Calculated properties

Formula	Space group	Case	Theory	Remark	Result
Ba3BiN	P6_3/mmc	-	r²SCAN+rVV10	-	shear modulus 17 GPa; elastic modulus 42 GPa
Mo3Se4(10-10)	P6_3/m	slab: large	the study of adsorption in BEEF-vdW (on RPBE's structures)	-	standard deviation of the oxygen adsorption energy over the BEEF-vdW ensemble 0.17 eV
U2Co3Al9	Cmcm	-	DFT (r2SCAN)	-	maximum local magnetic moment 2.16 Bohr magnetons; μ_0M_s 0.00 T; magnitude of the spin polarization at the Fermi level 0.00 %; energy of the lowest non-ferromagnetic order relative to the ferromagnetic state -24 meV per magnetic atom
Li5NiNb6O18	P3	-	DFT (r2SCAN)	the magnetic order is undecided	magnetization M 0.03 Bohr magnetons per atom
NaBaMn4As4	P4/mmm	elements: metals	DFT (r2SCAN)	-	lowest energy change on exchanging the positions of two dissimilar atoms 0.04 eV
CaCu9Si2(001)	I4_1/amd	-	DFT (r2SCAN)	-	specific surface energy 1.48 J m⁻²
ScIn2(010)	Cmmm	-	DFT (r2SCAN)	on (010), next to Sc	H2O dissociated-state energy with the fragments next to each other (r2SCAN meta-GGA) -1.42 eV
Ca3Pd7Si4	C2/m	-	DFT (r2SCAN)	-	magnetization M 0.00 Bohr magnetons per atom